Calculations on the etch step (*NH)SiF3 + H2O(g) → *NH2 + SiF3(OH)(g) (H2O breaking the last Si-N back bond) on SiO$_2$(101) surface in the α-cristobalite phase with a silanol number of 4.9 OH/nm² (single silanols) (1.63 nm² cell) with transition-state theory on HSE06-D3(BJ)//r2SCAN+rVV10 (remark: r2SCAN+rVV10 missed its lab check on barriers) yield a log10 of the rate of crossing the barrier in s⁻¹ (from the gas at 1 Torr, per free site, 250 °C) of -4.4, a log10 of the rate of crossing the barrier in s⁻¹ (from the gas at 1 Torr, per free site, 600 °C) of -2.0, a log10 of the rate constant of crossing the barrier in s⁻¹ (from the adsorbed state, 25 °C) of -10.6, a log10 of the rate constant of crossing the barrier in s⁻¹ (from the adsorbed state, 250 °C) of -1.1 and a log10 of the rate constant of crossing the barrier in s⁻¹ (from the adsorbed state, 600 °C) of 4.0.

With transition-state theory on RPBE//r2SCAN+rVV10, we obtain for the etch step (*C)3Si(OH) + HCl(g) → (*C)3SiCl + H2O(g) (HCl replacing OH) on (0001)-oriented 4H-SiC whose topmost Si atoms each carry one OH (0.98 nm² cell) (remark: r2SCAN+rVV10 missed its lab check on barriers; on the hexagonally stacked one of this polytype's two terraces; the saddle may be that of another motion) a log10 of the rate of crossing the barrier in s⁻¹ (from the gas at 1 Torr, per free site, 25 °C) of -39.2, a log10 of the rate of crossing the barrier in s⁻¹ (from the gas at 1 Torr, per free site, 250 °C) of -21.2 and a log10 of the rate of crossing the barrier in s⁻¹ (from the gas at 1 Torr, per free site, 600 °C) of -11.5.